{"compound": "AsBrNaY", "space_group": "R3m, no. 160", "system": "-1% biaxial strain in the (0001) plane", "method": "DFT-LDA", "out-of-plane strain normal to (0001) [%]": 0.840}
{"compound": "GeSSe", "space_group": "P3m1, no. 156", "system": "-2.4% biaxial strain in the (0001) plane", "method": "PBE+D3(BJ)", "out-of-plane strain normal to (0001) [%]": 2.268}
{"compound": "ordered LiTa0.5Nb0.5O3", "space_group": "R3, no. 146", "system": "-1.2% biaxial strain in the (0001) plane", "method": "GGA-PBE", "out-of-plane strain normal to (0001) [%]": 0.680}
{"compound": "BiGeSbTe4", "space_group": "R3m, no. 160", "system": "+0.8% biaxial strain in the (0001) plane", "method": "rVV10", "out-of-plane strain normal to (0001) [%]": -0.882}
{"compound": "NiAs-type nickel antimonide", "system": "+2% biaxial strain in the (0001) plane", "method": "r2SCAN meta-GGA", "out-of-plane strain normal to (0001) [%]": -1.688}
{"compound": "CSi6Sn", "space_group": "R3m, no. 160", "system": "+1.5% biaxial strain in the (0001) plane", "method": "GGA-PBE", "out-of-plane strain normal to (0001) [%]": -0.719}
{"compound": "Al7Co2Cu4Ni2", "space_group": "P3m1, no. 156", "system": "-2.4% biaxial strain in the (0001) plane", "method": "GGA-PBE", "out-of-plane strain normal to (0001) [%]": 1.312}
{"compound": "alumina (Al2O3)", "space_group": "R-3, no. 148", "system": "-4.5% biaxial strain in the (0001) plane", "method": "GGA-PBE", "out-of-plane strain normal to (0001) [%]": 1.977}